Crystal & Space group & System & Method & Remark & E_bind (> 0 attractive, < 0 repulsive) [eV] \\
\hline
Cu & Fm-3m & Ta-H pair (Ta on Cu's site and interstitial H), 108-site supercell, 4.05 Å apart, sharing 1 host neighbour, H beside 6 Cu & RPBE on rescaled r²SCAN geometries & not checked against measurements & 0.043 \\